Simulation summary

[r2SCAN+D3(BJ)] tetragonal ZrCu₄S₄ (I4̄2m, no. 121): static relative permittivity = 9.7